First-principles data

Within DFT-PBEsol, CdZnTe2 (P-4m2) (+3% uniaxial strain along [110]) is found to have an onset of strong absorption (10 per μm) of 2.130 eV, a reflectance at 589 nm of 33.49 %, a refractive index at 589 nm of 3.692, an extinction coefficient at 589 nm of 0.435, a refractive index at 193 nm of 1.163 and an extinction coefficient at 193 nm of 2.268.